DFT results

amorphous SiO$_{2}$ with 4.1 OH/nm², MoOCl4 adsorbed on a full inhibitor layer of (dimethylamino)trimethylsilane (bound by SiMe3(NMe2) + H* → SiC3H9* + C2H7N; 2.8 per nm²), less one molecule per cell,, supercell area of 1.45 nm²
functional: optB88-vdW//r²SCAN+rVV10
remark: not checked against measurements; one patch of a glass that a learned potential made; the slab has a lower form
molecular adsorption energy (negative if bound): -0.81 eV

one copper atom replacing a host atom in the outermost atomic plane of the stepped (321) face of molybdenum
functional: rev-vdW-DF2
remark: this method missed its lab check on pure metals; run without spin, though it may be magnetic
E$_{sub}$ (Cu replacing Mo, solid Cu and Mo as references): -0.27 eV
ΔE$_{seg}$ (this site minus the equivalent site at 4.0 Å depth): -1.34 eV

stepped Si(001)-(2×1) (rebonded SB steps, otherwise clean), reaction SiH2Cl* → SiHCl* + H* (decomposition of an adsorbed fragment; the group's H moves to a surface Si atom that is two bonds from its site, and its Si atom bonds to a surface Si atom that is bonded to its site) at two neighbouring rebonded atoms at a step's foot (Si-SiH2Cl and Si-Cl), surface supercell of 4.73 nm²
functional: transition-state theory on RPBE//r²SCAN+rVV10
remark: r2SCAN+rVV10 missed its lab check on barriers; a bare dimer is flat rather than buckled in some state; its electronic state is in doubt; the steps were kept buckled, though a level form with spins is lower in some methods
lg(k/s⁻¹) at 400 °C: 8.8
lg(k/s⁻¹) at 600 °C: 9.8
lg(k/s⁻¹) at 800 °C: 10.4
lg(k/s⁻¹) at 1000 °C: 10.8

Ni-terminated δ-Ni$_{2}$Si(100) with As substituted for one Ni atom 0.7 Å below the surface, b < a < c setting, As relaxes off-site
functional: RPBE on rescaled rev-vdW-DF2 geometries
remark: the same calculation in rev-vdW-DF2 missed its lab check on pure metals; reference state: a host atom moved far off its site
ΔE$_{seg}$ (this site minus the equivalent site at 3.8 Å depth): -1.67 eV

beta-Si3N4 in P63/m, Sb on N's site, on the N site with 3 Si neighbours at a mean 1.74 Å, net spin 1 μB at charge -3 and 0 μB at charge -4
functional: r²SCAN + one-dimensional multiphonon theory with HSE06 coupling
remark: it has rearranged away from the named sites; one charge is never the lowest (negative U); an unsure charge correction; the repulsion is overstated; such values missed their lab check badly, and real capture can be far faster
direct multiphonon electron capture cross-section at 300 K, charge state -3: 6.5e-22 cm²

4H-SiC, Zn at an interstitial site (Zn$_\text{i}$)
functional: r²SCAN with HSE06 band edges
remark: a further charge may be stable; a lower state may be missing
highest stable charge state: 2 e
lowest charge state that is stable: 0.00 e

zinc-blende InP in F-43m, interstitial Pd
functional: r²SCAN+rVV10 with HSE06 band edges
remark: a lower state may be missing; such peaks were too low in GaN
vertical emission energy for radiative electron capture by the +1 state: 1.02 eV

HfZrO4 in P-1, F on O's site, an ordered alloy, on the 2i site with 1 Hf + 2 Zr + 1 O neighbours at a mean 2.20 Å
functional: HSE
remark: this method missed its lab check on levels
0–0 transition energy for hole capture starting from charge state 0: 5.22 eV
structural relaxation energy after a defect of charge 0 captures a hole: 0.79 eV
average phonon energy ⟨ħω⟩ for hole trapping at a defect of charge 0: 70 meV
HR factor S, lower limit (h⁺ capture, charge state 0): 11.2
classical hole capture barrier from the configuration coordinate diagram (initial charge 0): 6.23 eV
photoluminescence peak energy for radiative recombination of a valence-band hole with the defect in charge state 0: 4.43 eV

Co substituting for Si at the coincidence interface of B20 CoSi(001) with N-terminated TiN(111), one antisite atom per 1.15 nm², matched at 6:15 surface cells, rotated by 0°, TiN strained by 1.5% and -2.4%
functional: r²SCAN
remark: this method missed its lab check; an idealized interface, with no sites tried inside the TiN; the host has moments that may be an artifact; the interface was relaxed in a higher electronic state
Rice–Wang ΔW per antisite atom segregated to the TiN fracture surface (negative if embrittling): 1.09 eV
change in the work of separation per unit area, antisite atom on the TiN fracture surface: 0.15 J/m^2

gas-phase formation of WHF$_{5}$ and SiHCl$_{2}$F from WF$_{6}$ and SiH$_{2}$Cl$_{2}$ via ligand exchange
functional: PBE0-D3(BJ)//ωB97X-D3(BJ)
remark: not checked against measurements
enthalpy of activation at 298 K (singlet pathway, from separated reactants): 98.9 kJ/mol

Co (0001), bare, MoO2Cl2 adsorbed on a full inhibitor layer of acetic acid (bound by AcOH → C2H3O2* + ½ H2; 6.8 per nm²), less one molecule per cell,, supercell area of 1.47 nm²
functional: r²SCAN+rVV10
remark: the inhibitors move aside, over an unknown barrier
closest approach of the molecule's O to any surface Co atom: 1.95 Å
closest approach of the molecule's Mo to any surface Co atom: 2.60 Å
Mo height of the precursor above the pristine layer's top heavy atom: -1.6 Å
Bader charge of the adsorbate: -0.89 e

SiO2 on Si0.75Ge0.25(110) strained to Si, Si dangling bond (backed by three Si, a centre of the Pb family) near the interface, 0.8 Å into the Si0.75Ge0.25 from interface 2
functional: HSE
remark: one site in one model; one charge is only metastable; this method failed its lab check on Si and SiC
defect level above the Si$_{0.75}$Ge$_{0.25}$ VBM for a change of charge from +1 to 0 with atoms frozen in the initial-state geometry: 0.18 eV
energy gained by relaxing the defect in charge state 0 from the geometry of charge state +1: 0.22 eV
defect level above the Si$_{0.75}$Ge$_{0.25}$ VBM for a change of charge from 0 to +1 with atoms frozen in the initial-state geometry: -0.26 eV
energy gained by relaxing the defect in charge state +1 from the geometry of charge state 0: 0.22 eV
mass-weighted structural difference between the equilibrium geometries in charge states +1 and 0: 2.1 amu^½ Å